Simulation summary

crystal	case	method	remark	result
α-quartz O2Si	interstitial C (C(i)), charge -2, atom: C with 1 O at 1.45 Å and 2 Si at 1.75 Å, part of the defect	r²SCAN ΔSCF	such values missed their lab check	ΔEB(C 1s) relative to C_Si (q = 0) -11.58 eV; initial-state component of the C 1s XPS chemical shift, referenced to carbon substituting for silicon in the 0 charge state -10.43 eV; final-state contribution to the C 1s core-level shift relative to C on the Si site in charge state 0 -1.15 eV
InGaZnO4 (amorphous, quench rate = 270 K/ps)	O vacancy holding one H (charge 0; as H on metal; the missing O was bonded to 2 In and 2 Zn; nearest metals Zn at 1.9 Å, In at 2.0 Å, In at 2.5 Å, Zn at 2.8 Å and In at 3.5 Å)	LAK on r²SCAN geometries	not checked against measurements; a learned potential made the glass; this form is never the stable one in HSE06	standard deviation of the complete electron paramagnetic resonance line shape from hyperfine coupling to indium, gallium and hydrogen nuclei 477.9 mT; rms EPR linewidth ΔB_rms (whole pattern, In, Ga and H hyperfine structure, top-contributing nucleus left out) 19.1 mT; normalized participation ratio of the spin density (~170-atom cell) 0.037
slab model of the orthorhombic Pca21 HfO2 (010) surface (free-standing, 6 cation layers)	polar axis c, at +3% biaxial strain, bare	r²SCAN+rVV10	this method missed its lab check; it may have no barrier to the lower form; only metastable	deviation of the cation interplanar spacing d_1,2 from its bulk value (planes indexed from the surface, averaged over the two film surfaces) -5.0 %; deviation of the cation interplanar spacing d_2,3 from its bulk value (planes indexed from the surface, averaged over the two film surfaces) 0.6 %; deviation of the cation interplanar spacing d_3,4 from its bulk value (planes indexed from the surface, averaged over the two film surfaces) -1.6 %
c-[CCHCHCH(O)CHCH]* + O* → c-[CCCHCH(O)CHCH]* + OH* on Ru(10-15)	-	RPBE//rev-vdW-DF2	not checked against measurements	reaction energy with each species adsorbed separately 0.40 eV